Calculated properties

* CaTl3 (space group Pm-3m), neutral Tl-on-Ca antisite, 32-atom cell: DFT-r2SCAN density of states within about 0.4 eV of the Fermi level 0.502 states/eV per atom
* MoNbRu6 (space group P4/mmm), tungsten atom occupying a niobium lattice site, 1 in every 4 substituted: DFT-PBEsol density of states within about 0.4 eV of the Fermi level 0.991 states/eV per atom
* C6Si5W (space group P2): DFT-r2SCAN density of states within about 0.4 eV of the Fermi level 0.380 states/eV per atom
* Ag4Au5Zn4 (space group P-1), neutral zinc monovacancy, supercell of 26 atoms: DFT-r2SCAN density of states within about 0.4 eV of the Fermi level 0.291 states/eV per atom
* La5Sn6Zn6Zr (space group P-31m), mid pair: r2SCAN+SOC density of states within about 0.4 eV of the Fermi level 0.369 states/eV per atom
* Ge4IrPt3Sr2 (space group C222), lanthanum atom occupying a strontium lattice site, 1 in every 6 substituted: DFT-r2SCAN density of states within about 0.4 eV of the Fermi level 0.427 states/eV per atom
* GaPtSc4Zn2 (space group R-3m), hafnium atom occupying a scandium lattice site (8-fold site), 1 in every 16 substituted: r2SCAN+SOC density of states within about 0.4 eV of the Fermi level 0.499 states/eV per atom
* IrO2 (space group P42/mnm), V substituting for Ir, 1 in 8: DFT (LDA) density of states within about 0.4 eV of the Fermi level 0.459 states/eV per atom, spin polarisation near the Fermi level 10.72 %, largest spin moment on one atom 0.784 μB
* GeSiTa2V2 (space group P4mm), zirconium atom occupying a tantalum lattice site (next to 4 Ge and 1 Si), 1 in every 8 substituted: mBEEF density of states within about 0.4 eV of the Fermi level 0.498 states/eV per atom
* hexagonal C40 titanium disilicide, cadmium atom occupying a silicon lattice site, 5.56% Cd doping: r2SCAN+SOC density of states within about 0.4 eV of the Fermi level 0.467 states/eV per atom
* Al4CaMg (space group F-43m), cadmium atom occupying an aluminum lattice site, 3.12% Cd doping: OFR2 density of states within about 0.4 eV of the Fermi level 0.495 states/eV per atom
* Al5CaRh (space group P4/mmm), lanthanum atom occupying a calcium lattice site, 1 in every 4 substituted: TM density of states within about 0.4 eV of the Fermi level 0.326 states/eV per atom
* beta-CuPd, germanium atom occupying a copper lattice site, 1 in every 16 substituted: DFT-PBEsol density of states within about 0.4 eV of the Fermi level 0.664 states/eV per atom
* LaMgNi2Si2 (space group C2/m), zinc atom occupying a nickel lattice site, 1 in every 8 substituted: HSEsol density of states within about 0.4 eV of the Fermi level 0.428 states/eV per atom
* AgCu7 (space group P2/m), cadmium atom occupying a copper lattice site (site 5 of 5), 1 in every 28 substituted: r2SCAN+D3(BJ)-ATM density of states within about 0.4 eV of the Fermi level 0.284 states/eV per atom
* AlCuGa4O8 (space group F-43m), neutral hydrogen in an interstitial position, supercell of 28 atoms: DFT-HSE06 (remark: doubtful: a missing or small moment may come from starting with too little spin, or none) density of states within about 0.4 eV of the Fermi level 0.084 states/eV per atom
* Ge3Ti5 (space group P63/mcm), platinum atom occupying a titanium lattice site (8-fold site), 1 in every 20 substituted: TM density of states within about 0.4 eV of the Fermi level 0.774 states/eV per atom
* Co2Ge2ScZn (space group P-3m1), cadmium atom occupying a zinc lattice site, 1 in every 6 substituted: DFT (LDA) density of states within about 0.4 eV of the Fermi level 0.684 states/eV per atom
* In4Bi2SeS (space group F222): r2SCAN+rVV10 density of states within about 0.4 eV of the Fermi level 0.294 states/eV per atom
* epsilon-dititanium nitride (space group P42/mnm), cadmium atom occupying a titanium lattice site, 1 in every 16 substituted: DFT-HSE06 density of states within about 0.4 eV of the Fermi level 0.391 states/eV per atom
* Cu8Mg3Zn (space group Cm): DFT-HSE06 density of states within about 0.4 eV of the Fermi level 0.291 states/eV per atom
* Co3PdNi4 (space group R3m), Au substituting for Ni (site 3 of 4), 25% Au: DFT (LDA) density of states within about 0.4 eV of the Fermi level 1.308 states/eV per atom, spin polarisation near the Fermi level -58.47 %, net spin moment of the cell 7.018 μB, largest spin moment on one atom 1.768 μB
* Al6IrLa (space group P4/mmm), zinc atom occupying an aluminum lattice site (9-fold site), 1 in every 24 substituted: DFT-HSE06 density of states within about 0.4 eV of the Fermi level 0.267 states/eV per atom
* GeSi3VW (space group Amm2), hafnium atom occupying a tungsten lattice site, 1 in every 6 substituted: r2SCAN-L density of states within about 0.4 eV of the Fermi level 0.321 states/eV per atom